Simulation summary

Mn-substituted In₂O₃ (Ia-3, 3.12% of In atoms replaced, dopant density 9.5×10²⁰ cm⁻³), neutral dopant in a periodic supercell, site coordinated by 6 O, undoped r2SCAN lattice parameters, site symmetry 2, without SOC; TASK on r²SCAN geometries (remark: not checked against measurements; another form is close in energy, and other methods may prefer it); calculated mean energy of the lowest majority-spin Mn d gap level relative to the VBM: 0.96 eV; calculated bottom of the lowest majority-spin Mn d level in the gap (above the valence band edge): 0.94 eV; calculated maximum energy of the lowest majority-spin Mn d band in the gap relative to the valence band maximum: 0.97 eV; occupancy of the lowest-lying majority-spin Mn d gap state: 100 %; share on Mn of the lowest majority-spin Mn d level in the gap: 46 %